Cs5RbAu6 in Immm by DFT-r2SCAN -> computed min. direct gap 1.83 eV, computed E_gap with SO coupling 1.15 eV
NiPdTeO6 in P4_2nm by DFT-HSE06 -> computed min. direct gap 1.92 eV, computed E_gap with SO coupling 1.87 eV
NaSrBiCl6 in P-31c by r2SCAN+rVV10 -> computed min. direct gap 4.57 eV, computed E_gap with SO coupling 3.45 eV
MoBr3Cl in C2/m by DFT-HSE06 -> computed min. direct gap 0.34 eV
CaFeGe2O6 in C2/c by DFT-HSE06 -> computed min. direct gap 1.98 eV
SrAl2O(BO3)2 in R-3c by GW (G₀W₀@r2SCAN) -> computed min. direct gap 8.16 eV, renormalisation factor Z at the valence-band maximum 0.80, renormalisation factor Z at the conduction-band minimum 0.88, computed E_gap with SO coupling 8.15 eV, computed lowest direct bandgap including spin-orbit interaction 8.15 eV
K2YSbTe4 in P2/m by DFT-HSE06 -> computed min. direct gap 1.82 eV, computed E_gap with SO coupling 1.61 eV, computed lowest direct bandgap including spin-orbit interaction 1.61 eV
BaGeO3 in P212121 by GW (G₀W₀@r2SCAN) -> computed min. direct gap 6.55 eV, renormalisation factor Z at the valence-band maximum 0.78, renormalisation factor Z at the conduction-band minimum 0.85, computed E_gap with SO coupling 6.46 eV, computed lowest direct bandgap including spin-orbit interaction 6.55 eV
Rb6Br5F in C2/m by DFT-HSE06 -> computed min. direct gap 5.46 eV, computed E_gap with SO coupling 5.30 eV, computed lowest direct bandgap including spin-orbit interaction 5.30 eV
Mg2PdO4 in Cmmm by GW (G₀W₀@r2SCAN) -> computed min. direct gap 3.80 eV, renormalisation factor Z at the valence-band maximum 0.74, renormalisation factor Z at the conduction-band minimum 0.77, computed E_gap with SO coupling 3.79 eV, computed lowest direct bandgap including spin-orbit interaction 3.79 eV
CsHf2Br9 in P2/c by r2SCAN+rVV10 -> computed min. direct gap 3.49 eV, computed E_gap with SO coupling 3.32 eV
SmBr2F in R3m by r2SCAN+rVV10 (remark: 4f levels left out) -> computed min. direct gap 4.25 eV
KTa(AsO4)2 in C2/m by DFT-HSE06 -> computed min. direct gap 4.66 eV, computed E_gap with SO coupling 4.60 eV, computed lowest direct bandgap including spin-orbit interaction 4.64 eV
K2TlCuF6 in Fm-3m by DFT-HSE06 -> computed min. direct gap 0.99 eV
Ag2ZnI4 in Pmn2_1 by DFT-HSE06 -> computed min. direct gap 3.20 eV, computed E_gap with SO coupling 2.90 eV, computed lowest direct bandgap including spin-orbit interaction 2.90 eV
C10H11BrClNO3 in P2_1 by DFT-HSE06 -> computed min. direct gap 4.81 eV, computed E_gap with SO coupling 4.74 eV